First-principles data

According to PBEsol, substitutional N on the O site in the TiN(001)/m-HfO2(010)/TiN(001) metal–insulator–metal stack (2.1 Å from the electrode's outer plane at interface 1, at a site bonded to 3 Hf + 1 Ti, 9.4×10¹³ per cm²) (remark: one site in one model; includes another atom's leaving its site) has a number of electrons transferred from the defect to the electrode (Bader) of -0.33 and a Bader charge of the N atom of -1.49 e.